DFT results

| Crystal | Space group | Functional | Result |
|---|---|---|---|
| CsAgPuBr$_{5}$ | C2/c | r2SCAN+rVV10 | d$_{NN}$(Ag–Br) 2.67 Å; d$_{NN}$(Pu–Br) 2.86 Å; d$_{NN}$(Cs–Br) 3.53 Å |
| cubic inverse perovskite Ba$_{3}$SnN | - | r2SCAN+rVV10 | d$_{NN}$(Ba–N) 2.75 Å; d$_{NN}$(Ba–Sn) 3.89 Å |
| CaCuZn | C2/m | DFT-r2SCAN | first-neighbor distance r(Cu–Cu) 2.53 Å; d$_{NN}$(Cu–Zn) 2.53 Å; d$_{NN}$(Ca–Cu) 3.00 Å |
| Sr$_{3}$Th$_{3}$UN$_{8}$ | R$\bar{3}$m | DFT-r2SCAN | d$_{NN}$(U–N) 2.21 Å; d$_{NN}$(Th–N) 2.47 Å; d$_{NN}$(Sr–N) 2.73 Å |
| Sc$_{6}$Ni$_{2}$Zn | Immm | DFT-r2SCAN | first-neighbor distance r(Ni–Ni) 2.29 Å; d$_{NN}$(Sc–Ni) 2.55 Å; d$_{NN}$(Sc–Zn) 2.80 Å |
| C$_{13}$H$_{9}$ClO$_{4}$ | P2$_{1}$ | r2SCAN+rVV10 | d$_{NN}$(C–H) 1.08 Å; d$_{NN}$(C–O) 1.21 Å; first-neighbor distance r(C–C) 1.35 Å; d$_{NN}$(C–Cl) 1.70 Å |
| La$_{4}$IrIn | F$\bar{4}$3m | DFT-r2SCAN | d$_{NN}$(La–Ir) 2.94 Å; first-neighbor distance r(In–In) 3.24 Å; d$_{NN}$(La–In) 3.46 Å |
| MnFeAl2 | Cmmm | DFT-r2SCAN | d$_{NN}$(Fe–Al) 2.65 Å; d$_{NN}$(Mn–Al) 2.65 Å |
| Na$_{2}$U$_{2}$VS$_{6}$ | C2/m | DFT-r2SCAN | d$_{NN}$(V–S) 2.54 Å; d$_{NN}$(U–S) 2.70 Å; d$_{NN}$(Na–S) 2.88 Å |
| C$_{11}$H$_{14}$N$_{4}$O$_{5}$ | P$\bar{1}$ | r2SCAN+rVV10 | d$_{NN}$(H–O) 0.97 Å; d$_{NN}$(H–N) 1.03 Å; d$_{NN}$(C–H) 1.08 Å; d$_{NN}$(C–O) 1.23 Å; first-neighbor distance r(C–C) 1.36 Å; d$_{NN}$(C–N) 1.36 Å |
| FePd3Al4 | P4/mmm | DFT-r2SCAN | d$_{NN}$(Fe–Al) 2.51 Å; d$_{NN}$(Pd–Al) 2.63 Å |
| LiAc$_{2}$FeO$_{6}$ | Fm$\bar{3}$m | r2SCAN+U | d$_{NN}$(Fe–O) 1.85 Å; d$_{NN}$(Li–O) 2.04 Å; d$_{NN}$(Ac–O) 2.76 Å |
| SrLa4Y3Se8 | R-3m | r2SCAN+rVV10 | d$_{NN}$(Y–Se) 2.90 Å; d$_{NN}$(Sr–Se) 2.97 Å; d$_{NN}$(La–Se) 2.99 Å |
| Mg30ZnNbO32 | P4/mmm | DFT-r2SCAN | d$_{NN}$(Mg–O) 2.01 Å; d$_{NN}$(Zn–O) 2.01 Å; d$_{NN}$(Nb–O) 2.21 Å |
| LaMgCoGa$_{2}$ | P4/mmm | DFT-r2SCAN | d$_{NN}$(Co–Ga) 2.30 Å; d$_{NN}$(Mg–Co) 2.36 Å; d$_{NN}$(La–Mg) 3.26 Å |
| Sn2SiS4 | Cm | r2SCAN+rVV10 | d$_{NN}$(Si–S) 2.10 Å; d$_{NN}$(Sn–S) 2.76 Å |
| TiMo2 | Fmmm | DFT-r2SCAN | first-neighbor distance r(Mo–Mo) 2.66 Å; d$_{NN}$(Ti–Mo) 2.72 Å |
| MgSn$_{3}$Cl$_{8}$ | C222 | r2SCAN+rVV10 | d$_{NN}$(Mg–Cl) 2.51 Å; d$_{NN}$(Sn–Cl) 2.78 Å |
| V3Fe2N | P4132 | DFT-r2SCAN | d$_{NN}$(V–N) 2.01 Å; first-neighbor distance r(Fe–Fe) 2.38 Å |
| K$_{2}$NpPu$_{2}$S$_{6}$ | C2/m | r2SCAN+rVV10 | d$_{NN}$(Np–S) 2.71 Å; d$_{NN}$(Pu–S) 2.79 Å; d$_{NN}$(K–S) 3.21 Å |
| Sc6Pt5Ge | P2/m | DFT-r2SCAN | d$_{NN}$(Sc–Pt) 2.76 Å; d$_{NN}$(Sc–Ge) 2.88 Å |
| Nb$_{6}$MoSn | Pm$\bar{3}$ | DFT-r2SCAN | first-neighbor distance r(Nb–Nb) 2.52 Å; d$_{NN}$(Nb–Mo) 2.91 Å; d$_{NN}$(Nb–Sn) 2.96 Å |
| C$_{26}$H$_{22}$Br$_{2}$N$_{2}$O$_{4}$ | P$\bar{1}$ | r2SCAN+rVV10 | d$_{NN}$(H–O) 1.05 Å; d$_{NN}$(C–H) 1.08 Å; d$_{NN}$(C–O) 1.22 Å; d$_{NN}$(C–N) 1.33 Å; first-neighbor distance r(C–C) 1.38 Å; d$_{NN}$(C–Br) 1.90 Å |
| AcCI | C2/m | r2SCAN+rVV10 | first-neighbor distance r(C–C) 1.32 Å; d$_{NN}$(Ac–C) 2.62 Å; d$_{NN}$(Ac–I) 3.36 Å |